Simulation summary

YCl(SH)⁺ formation from gas-phase YCl2(SH) (e⁻ + YCl2(SH) → YCl(SH)⁺ + Cl + 2e⁻); ωB97M-V//ωB97X-D3(BJ) (remark: not checked against measurements); 0 K thermochemical limit for the reaction: 11.76 eV
SnBr3⁻ formation by electron attachment to gas-phase SnClBr3 with loss of a neutral chlorine atom; B2GP-PLYP-D3(BJ)//ωB97X-D3(BJ) (remark: not checked against measurements); 0 K thermochemical limit for the reaction: -0.63 eV
gas-phase dissociative ionization e⁻ + Hf(OMe)4(CO) → Hf(OMe)3(CO)⁺ + OCH3 + 2 e⁻; r2SCAN-D4//ωB97X-D3(BJ) (remark: not checked against measurements); 0 K thermochemical limit for the reaction: 9.78 eV
the gas-phase dissociative ionization e⁻ + W(CO)4(OH2) → W(CO)4⁺ + H2O + 2 e⁻; B2GP-PLYP-D3(BJ)//ωB97X-D3(BJ) (remark: not checked against measurements); 0 K thermochemical limit for the reaction: 9.52 eV
gas-phase dissociative ionization e⁻ + HfCl3(NHMe) → HfCl2(NHMe)⁺ + Cl + 2 e⁻; ωB97M-V//ωB97X-D3(BJ) (remark: not checked against measurements); 0 K thermochemical limit for the reaction: 12.23 eV
gas-phase dissociative ionization e⁻ + SnCl4(NCMe) → SnCl4⁺ + MeCN + 2 e⁻, NCMe: acetonitrile; r2SCAN-D4//ωB97X-D3(BJ) (remark: not checked against measurements); 0 K thermochemical limit for the reaction: 11.31 eV
gas-phase dissociative ionization e⁻ + CF3C≡CH → CF3 + C2H⁺ + 2 e⁻, parent molecule: 3,3,3-trifluoropropyne; B2GP-PLYP-D3(BJ)//ωB97X-D3(BJ) (remark: this method's mean absolute error is over its lab check's limit); 0 K thermochemical limit for the reaction: 16.88 eV
the gas-phase dissociative electron attachment e⁻ + GeHFCl → GeHF⁻ + Cl; CCSD(T)//ωB97X-D3(BJ) (remark: not checked against measurements); 0 K thermochemical limit for the reaction: 1.59 eV